Q: What does hybrid DFT (HSE06) give for ZnNiH3 (Pm-3m)?
A: The formation enthalpy is 0.22 eV per atom.